[DFT-PBEsol] α-cristobalite SiO2(101) with 4.9 single silanols per nm², band of the Si-O stretch of OH bonded to Si (mixed with the motion of the slab's own bonds; one mode per cell) at the reacting site after the step O-H* + GaMe3 → O-GaMe2* + CH4, 1.6 nm² cell (remark: the product may have lower forms): average length of the stretching bonds = 1.639 Å
[r2SCAN+rVV10] otherwise H-covered Si(110), band of the antisymmetric N-H stretch of NH2 bonded to Si (one mode per cell) at the reacting site after the step NH3(g) → NH2* + H* (at two bonded surface atoms (bare Si and bare Si)), 1.3 nm² cell (remark: the product may have lower forms): average length of the stretching bonds = 1.011 Å, k∥ (Cartesian, interatomic, along the bond) = 41.8 eV/Å²